Formula & Space group & Case & Theory & Result \\
\hline
Cr$_{3}$Fe$_{3}$Ge$_{2}$ & No. 38 & - & SevenNet-l3i5 (machine-learned potential) & ΔE$_{f}$ -0.07 eV per atom \\
In$_{3}$GaAs$_{2}$P$_{2}$ & No. 115 & - & DFT (PBE) & incompressibility 52 GPa \\
Pb2ZnS2Te & I4mm & at 1.5 GPa & DFT (PBE) & electronic DOS in a window of about ±0.2 eV centered on the Fermi energy 0.207 states/eV per atom \\
AsSbSeTe$_{2}$ & No. 44 & - & PET-MAD-S 1.6 (machine-learned potential) & average volume per atom 28.2 A^3/atom \\
Mn$_{6}$GaSn & No. 187 & +0.8% uniaxial strain along [0001] & DFT (PBEsol) & unit-cell edge length a 5.225 Å; lattice constant c 4.201 Å; mass per unit volume 8.661 g/cc; mean nearest-neighbor separation 2.479 Å; shortest bond length from Ga to its first coordination sphere 2.615 Å; longest Ga bond length in the first coordination shell 2.617 Å \\
Ba$_{4}$SbNbS$_{8}$ & No. 12 & +2.4% uniaxial strain along [010], other dimensions held & SevenNet-l3i5 (machine-learned potential) & energy relative to the unstrained structure 3.074 meV atom⁻¹; uniaxial stress (+ tensile, − compressive) 1.379 GPa \\
rutile germanium oxide & - & +1.5% uniaxial strain along [110], other dimensions held & PET-OMat-S (machine-learned potential) & frequency of the lowest Γ-point optical mode (negative values denote imaginary frequencies) 109.9 cm^-1 \\
CrPI & No. 187 & - & optB88-vdW & net magnetization 1.00 μ_B/atom \\